| Formula | Symmetry | Case | Method | Result |
|---|---|---|---|---|
| MgHfO3 | R32 | - | r2SCAN | lowest optical-branch frequency at the BZ center (negative for an imaginary mode) 160.7 cm⁻¹; directionally averaged lattice thermal conductivity κL at 300 K 11.46 W m-1 K-1; κph(300 K) perpendicular to the c axis 10.37 W m-1 K-1; κph ∥ c at 300 K 13.65 W m-1 K-1; isotopically pure lattice thermal conductivity κ_pure at 300 K, averaged over x, y and z 11.53 W m-1 K-1 |
| Sc6Sb2PS3 | C2/m | lattice fixed to that of Sc6As2PS3 | PBEsol | lowest optical-branch frequency at the BZ center (negative for an imaginary mode) 88.79 cm⁻¹ |
| ordered In0.5AlGa0.5NSb | Pm | - | HSE06 | lowest optical-branch frequency at the BZ center (negative for an imaginary mode) 54.53 cm⁻¹ |
| LiSnAs | R-3m | - | PBEsol | lowest optical-branch frequency at the BZ center (negative for an imaginary mode) 61.29 cm⁻¹ |